Computed values

RPBE//rev-vdW-DF2 gives the dissociation of adsorbed CH3CH(CH3)OH into adsorbed CH3CH(CH2)OH and H on Cu(111) (remark: not checked against measurements) an energy change of the surface reaction, each species adsorbed on its own of 1.08 eV.
optB88-vdW//rev-vdW-DF2 gives CH3N(CH2)CH3(a) → CH3N(CH)CH3(a) + H(a) on NiAl(110)-Al/Ni (remark: not checked against measurements) an energy change of the surface reaction, each species adsorbed on its own of 0.25 eV.
rev-vdW-DF2 gives surface decomposition of CH3NH* to CH2NH* + H* on the Si termination of tetragonal-phase MoSi2(112) (remark: not checked against measurements) an energy change of the surface reaction, each species adsorbed on its own of 0.27 eV.
optB88-vdW//rev-vdW-DF2 gives the dissociation of adsorbed SiBr3CH3 into adsorbed SiBr2CH3 and Br on Mo(110) (remark: not checked against measurements) an energy change of the surface reaction, each species adsorbed on its own of -1.38 eV.
r2SCAN+rVV10 gives the reaction [C4H12NSi]* + Ru(chd)(CO)3 → [C4H12NSi]Ru(chd)(CO)2* + CO (Ru(chd)(CO)3 = tricarbonyl(1,3-cyclohexadiene)ruthenium) at a full inhibitor layer of bis(dimethylamino)dimethylsilane (bound by SiMe2(NMe2)2 + H* → SiC4H12N* + C2H7N; 2.1 per nm²) on amorphous SiO2 with 4.1 OH per nm² (1.45 nm² cell) (remark: not checked against measurements; one patch of a glass that a learned potential made; the separated products may be too high; the slab has a lower form) a reaction energy between isolated reactants and isolated products of 0.73 eV.
PBE0-D3(BJ) on r2SCAN+rVV10 geometries gives the reaction Hf-O + NH3 → Hf-NH2 + H-O of one molecule with one Hf-O bond in HfO2 (amorphous) (for one 3.55 Å bond chosen for a low-energy transition state, attacked Hf bonded to 6 O, leaving O bonded to 3 Hf at 85°, 95° and 126° to that bond) (remark: the same calculation in r2SCAN+rVV10 missed its lab check on reaction energies; a learned potential made the glass; other bonds change too; the search is unsure in glasses with a metal; the attacked bond doesn't fully break; counted from a lower form of the glass) a reaction energy relative to the gas-phase molecule and the pristine glass (negative = exothermic) of 0.29 eV.
ωB97M-V//r2SCAN+rVV10 gives the reaction O-H* + Hf(NO3)4 → O-Hf(NO3)3* + HNO3 on amorphous MoO3 with 4.1 OH per nm² (a model of molybdenum's native oxide) (1.46 nm² cell) (remark: not checked against measurements; one patch of a glass that a learned potential made) an adsorbed-product state energy with respect to the isolated reactants of -0.32 eV.
r2SCAN+rVV10//rev-vdW-DF2 predicts that the reaction Rh(CH3)Cl2* → RhCl2* + CH3* on Al/Rh-terminated RhAl(110) (remark: this method puts whole depositions too far uphill) has an energy change of the surface reaction, each species adsorbed on its own of -0.41 eV.
RPBE//r2SCAN+rVV10 predicts that the reaction H* + H* → H2(g) (recombinative desorption) at two top atoms that surface each other across a trough (Ga-H and As-H) on otherwise clean GaAs(110) (1.35 nm² cell) (remark: not checked against measurements) has a reaction energy ΔEr to the isolated products of -0.50 eV, a ΔEr to the adsorbed product state, prior to desorption of -0.44 eV and an E_des of the gaseous product of -0.06 eV.
rev-vdW-DF2 gives N2H4* + Cl* → NH2NH* + HCl* on the Mo/N-terminated β-Mo2N(001) surface (remark: not checked against measurements) an energy change of the surface reaction, each species adsorbed on its own of 1.34 eV.
RPBE//rev-vdW-DF2 gives splitting of adsorbed cyclo[CH(SiCl)CHCHCHCH] into adsorbed Cp and adsorbed SiCl on the Si-terminated (10-12) facet of TaSi2 (remark: not checked against measurements) an energy change of the surface reaction, each species adsorbed on its own of -0.30 eV.
RPBE//rev-vdW-DF2 gives the reaction TiCpN* → TiN* + (Cp)* on N/Ti-terminated TiN(100) (remark: this method puts whole depositions too far uphill) an energy change of the surface reaction, each species adsorbed on its own of 1.84 eV.
rev-vdW-DF2 predicts that the reaction CH2C* → CH2* + C* on Si-terminated ZrSi2(021) (axes c < a < b) (remark: not checked against measurements) has an energy change of the surface reaction, each species adsorbed on its own of -0.33 eV.
r2SCAN+rVV10//rev-vdW-DF2 gives the dissociation of adsorbed WOF4 into adsorbed WF4 and O on W(110) (remark: this method puts whole depositions too far uphill) an energy change of the surface reaction, each species adsorbed on its own of -1.10 eV.
RPBE//r2SCAN+rVV10 predicts that the reaction H(g) + H* → H2(g) (abstraction by a radical) at a surface Al atom on H-precovered AlN(0001) (H on 3 of every 4 surface atoms, 1.00 nm² slab cell) (remark: not checked against measurements) has an energy of the separated products relative to the separated reactants of -1.07 eV, a reaction energy excluding product desorption (separated reactants to adsorbed products) of -1.22 eV and an E_des of the gaseous product of 0.14 eV.
RPBE//rev-vdW-DF2 gives the dissociation of adsorbed N2H4 into adsorbed NH2NH and H on Rh(111) (remark: not checked against measurements) an energy change of the surface reaction, each species adsorbed on its own of -0.28 eV.
rev-vdW-DF2 gives transfer of one H atom from adsorbed cyclo[CH2CH2CH2CH2CH2CH] to the surface, giving cyclo[CH2CH2CH2CH2CHCH]*, on the silicon-terminated (110) facet of Mo3Si (remark: not checked against measurements) an energy change of the surface reaction, each species adsorbed on its own of 0.93 eV.
rev-vdW-DF2 predicts that the ligand-loss step (cyclo[C(CH2)CHCHCHCH])Ir(COD)(ad) → cyclo[C(CH2)CHCHCHCH](ad) + Ir(COD)(ad) on the (211) facet of Ir (cod: 1,5-cyclooctadiene) (remark: this method puts whole depositions too far uphill) has an energy change of the surface reaction, each species adsorbed on its own of -1.09 eV.
optB88-vdW//r2SCAN+rVV10 predicts that the reaction Ru(tmm)(CO)3 → C7H5O3Ru* + H* (by C-H scission; Ru(tmm)(CO)3 = tricarbonyl(trimethylenemethane)ruthenium) on OH-terminated a-WO3 (4.1 OH/nm²) as a model for tungsten native oxide (supercell area of 1.46 nm²) (remark: not checked against measurements; one patch of a glass that a learned potential made) has an adsorbed-product state energy with respect to the isolated reactants of 0.70 eV.
optB88-vdW//r2SCAN+rVV10 gives the reaction MoCp2H2 → MoH(C5H5)2* + H* (MoCp2H2 = bis(cyclopentadienyl)dihydridomolybdenum) on amorphous Al2O3 with 7.2 OH per nm² (1.11 nm² cell) (remark: not checked against measurements; one patch of a glass that a learned potential made; the slab has a lower form) an adsorbed-product state energy with respect to the isolated reactants of 0.53 eV.
RPBE//rev-vdW-DF2 gives the reaction SiH3Cl* → SiH3* + Cl* on Si-terminated NiSi2(111) precovered with 3.3 (EtCp) per nm² (A = 1.54 nm²) (remark: not checked against measurements; the layer rearranges into a lower form than its reference; the layer has a lower arrangement that the search missed; the search may have missed a lower arrangement of the layer) an energy change of the surface reaction, each species adsorbed on its own of 0.66 eV.
r2SCAN+rVV10 predicts that the reaction Cl* + BuSH → SBu* + HCl (BuSH = butanethiol) on Cl-capped silicon (100)-(2×1) surface, one Cl on each atom of the dimers (supercell area of 1.18 nm²) (remark: not checked against measurements) has an adsorbed-product state energy with respect to the isolated reactants of 0.08 eV, a reaction energy between isolated reactants and isolated products of 0.10 eV and a product desorption energy of 0.03 eV.
optB88-vdW//rev-vdW-DF2 predicts that the reaction CoCl* → Co* + Cl* on Si-terminated CoSi2(111) precovered with 2.7 Co per nm² (A = 1.12 nm²) (remark: this method puts whole depositions too far uphill; the program warned about an electronic state) has an energy change of the surface reaction, each species adsorbed on its own of 0.03 eV.
optB88-vdW//rev-vdW-DF2 predicts that the dissociation of adsorbed BH2Cl into adsorbed BHCl and H on Ni(111) (remark: not checked against measurements) has an energy change of the surface reaction, each species adsorbed on its own of -0.24 eV.
RPBE//rev-vdW-DF2 predicts that the reaction TiCpCl* → Ti(Cp)* + Cl* on Si-terminated TiSi(210) (axes b < c < a) (remark: this method puts whole depositions too far uphill) has an energy change of the surface reaction, each species adsorbed on its own of 0.79 eV.
optB88-vdW//rev-vdW-DF2 predicts that CH2CHCH2(a) → CH2CHCH(a) + H(a) on CoSi(100)-Co/Si (remark: not checked against measurements) has an energy change of the surface reaction, each species adsorbed on its own of 0.54 eV.
optB88-vdW//rev-vdW-DF2 predicts that the reaction AlH(N(CH3)2)2* → AlH(N(CH3)2)* + N(CH3)2* on Al-terminated Al3Ta(110) (remark: this method puts whole depositions too far uphill) has an energy change of the surface reaction, each species adsorbed on its own of 0.51 eV.
r2SCAN+rVV10 predicts that the reaction Si-O + HF → Si-F + H-O of one molecule with one Si-O bond in hydrogen-free silicon oxycarbide glass with 9 atomic percent carbon (simulated as Si42C10O64) (single typical site: bond length 1.61 Å, Si under attack with 4 O neighbors, departing O with 2 Si neighbors and a bond angle of 122°) (remark: this method missed its lab check on reaction energies; the glass is a bond-switching model; the attacked bond doesn't fully break) has a reaction energy relative to the gas-phase molecule and the pristine glass (negative = exothermic) of 0.06 eV.
r2SCAN+rVV10 predicts that the reaction H* + H* → H2(g) (recombinative desorption) at the two atoms of one dimer (Ge-H and Ge-H) on otherwise clean Si0.5Ge0.5(001)-(2×1) strained to the Si lattice constant (−2.0%) (surface supercell of 2.36 nm²) (remark: not checked against measurements; one random arrangement of the alloy; other bonds change too; the surface rearranged as it relaxed) has a reaction energy ΔEr to the isolated products of 1.22 eV, a ΔEr to the adsorbed product state, prior to desorption of 1.15 eV and an E_des of the gaseous product of 0.07 eV.
PBE0-D3(BJ) on r2SCAN+rVV10 geometries predicts that the reaction Zr-O + HF → Zr-F + H-O of one molecule with one Zr-O bond in Zr2Al2O7 (amorphous) (at a representative 2.28 Å Zr–O bond, with the attacked Zr coordinated by 8 O, and the leaving O by 2 Al and 2 Zr at 99°, 102° and 135° to that bond) (remark: the same calculation in r2SCAN+rVV10 missed its lab check on reaction energies; a learned potential made the glass; other bonds change too; the search is unsure in glasses with a metal; the molecule falls apart with no barrier; the attacked bond doesn't fully break) has a reaction energy relative to the gas-phase molecule and the pristine glass (negative = exothermic) of 0.46 eV.
RPBE//rev-vdW-DF2 predicts that the reaction AlH(acac)* → AlH* + acac* on Al/Co-terminated CoAl(110) (acac: acetylacetonate) (remark: this method puts whole depositions too far uphill) has an energy change of the surface reaction, each species adsorbed on its own of 2.05 eV.
RPBE//r2SCAN+rVV10 gives the reaction Ru(C6H6)(chd) → C12H13Ru* + H* (by C-H scission; Ru(C6H6)(chd) = (benzene)(1,3-cyclohexadiene)ruthenium) on bare platinum(111) (supercell area of 1.07 nm²) (remark: not checked against measurements; its electronic state is in doubt) an annealed-surface reaction energy, separated reactants to adsorbed products of 0.37 eV.